Computed values

When MgCuP (magnesium copper phosphide) (P6_3mc, #186) is calculated with LDA, the bulk modulus is 103 GPa.

When ScZrTi2Sb2 (scandium zirconium titanium antimonide) (I4mm, #107) is calculated with HSE06, the volume is 20.5 Å^3/atom.

When NbV3O10 (niobium vanadium oxide) (Pm, #6) is calculated with PBEsol (remark: doubtful: it includes the strain energy of another functional's geometry), the E_mix (ref. V2O5 and Nb2O5, both Pmmn) is 15.47 meV/atom.

When hafnium zirconate (Cmmm, #65) is calculated with HSE06+BSE, the electron–hole binding energy of the lowest direct excitonic state is 0.437 eV and the refractive index n at 589 nm with electron-hole interaction is 2.210.

We ran HSE06 on ZnHfO3 (zinc hafnium oxide) (R3c, #161) (uniaxial strain ε = +1.5% along [1-100]) and found that its calculated band gap E_g is 5.30 eV.

We ran EV93 on MgAg2SiS4 (I-4, #82) and found that its electron effective mass is 0.29 mₑ.

We ran HSE06 on YZrCu2In2 intermetallic (P-6m2, #187) (remark: without LO-TO splitting) and found that its highest phonon wavenumber at q = 0 (without LO–TO splitting) is 196 1/cm.

We ran LDA on InSb2GaAlAs5 (Cm) and found that its volume is 26.1 Å^3/atom.

We ran MS1 on CaMg5P4 (calcium magnesium phosphide) (P-3m1, #164) and found that its calculated band gap E_g is 1.82 eV.

We ran r²SCAN on Fe5Co intermetallic (P-62m, #189) and found that its density of electronic states g(E) within roughly 0.4 eV on either side of the Fermi level is 1.328 states/eV per atom, its frequency of the highest optical mode at Γ in the computed cell is 346.9 1/cm and its enthalpy of mixing ΔH_mix with respect to pure P63/mmc cobalt and P63/mmc iron is 75.38 meV/atom.

When Ta2PdAuAl2 intermetallic (C2/m, #12) is calculated with HSE03, the density of electronic states g(E) within roughly 0.2 eV on either side of the Fermi level is 0.469 states/eV per atom, the shear modulus (VRH average) is 103.4 GPa, the polycrystalline Young's modulus (Hill) is 262.9 GPa, the ν (Hill average) is 0.271, the polycrystalline P-wave velocity is 5.120 km s⁻¹ and the shear sound speed (polycrystalline) is 2.870 km s⁻¹.

When CdHg4Se5 (cadmium mercury selenide) (I-4, #82) is calculated with HISS+SOC, the calculated band gap E_g is 0.37 eV.